Computed values

Task: estimate the HSE06 on r²SCAN+rVV10 geometries result for tetragonal (P42/nmc) HfO2:Al,H with Al at a cation-site fraction of 3.12% and H at an anion-site fraction of 1.56% (fully relaxed, single Hf31AlO63H SQS) (remark: not checked against measurements; the tetragonal cell is distorted, and is tetragonal only on average).
Answer: E_HOMO − E_HOMO(polar Pca2_1 phase), anion-aligned 0.05 eV and conduction-band-minimum shift from the polar Pca21 phase's value, anion-aligned 0.16 eV

Q: What does HSE06 on r²SCAN+rVV10 geometries give for Ge-Ti co-doped m-Hf0.5Zr0.5O2 (P21/c), 3.12 cat% Ge and 3.12 cat% Ti (fully relaxed, single Hf15Zr15GeTiO64 SQS) (remark: not checked against measurements)?
A: The E_HOMO − E_HOMO(polar Pca2_1 phase), anion-aligned is 0.06 eV and the conduction-band-minimum shift from the polar Pca21 phase's value, anion-aligned is 0.08 eV.

Q: What does HSE06 on r²SCAN+rVV10 geometries give for La-V co-doped m-HfO2 (P21/c), 6.25 cat% La and 6.25 cat% V (fully relaxed, single Hf28La2V2O64 SQS) (remark: not checked against measurements)?
A: The E_HOMO − E_HOMO(polar Pca2_1 phase), anion-aligned is 0.00 eV and the conduction-band-minimum shift from the polar Pca21 phase's value, anion-aligned is 0.15 eV.

Task: estimate the HSE06 on r²SCAN+rVV10 geometries result for P21/c-phase HfO2 doped with lanthanum (6.25% of cations), with oxygen vacancies on 1.56% of oxygen sites for charge compensation and on another 3.12% without compensation (fully relaxed, single Hf30La2O61 SQS) (remark: not checked against measurements).
Answer: E_HOMO − E_HOMO(polar Pca2_1 phase), anion-aligned 0.10 eV and conduction-band-minimum shift from the polar Pca21 phase's value, anion-aligned 0.12 eV

Q: What does HSE06 on r²SCAN+rVV10 geometries give for monoclinic (P21/c) Hf0.5Zr0.5O2 with Al on 3.12% of the cation sites, Sc on 3.12% of the cation sites and compensating vacancies on 1.56% of the O sites (stress-free, one quasi-random Hf15Zr15AlScO63 cell) (remark: not checked against measurements)?
A: The E_HOMO − E_HOMO(polar Pca2_1 phase), anion-aligned is 0.00 eV and the conduction-band-minimum shift from the polar Pca21 phase's value, anion-aligned is 0.03 eV.